First-principles data

Pd13Al9 (space group P-3m1) was studied in r²SCAN, where its average DOS within approximately ±0.4 eV of the Fermi level equals 0.295 states/eV per atom.
Within TASK, Al-site Si in AlB2N3 (space group P63mc) (25% Si-doped) is found to have a net μ_spin per cell of 1 μB and a maximum site-projected spin moment of 0.196 μB.
a (110)-oriented Ti3ZnAl surface (space group Cmcm) (film 7.6 angstroms in thickness) was studied in HSE12 (remark: doubtful: it includes the strain energy of another functional's geometry), where its γ_surf equals 2.13 J/m².
Within r²SCAN, the (100) surface of Cs2PdS2 (space group Cmc21) (3.7 Å film) is found to have a conduction band minimum below the vacuum level of 2.69 eV.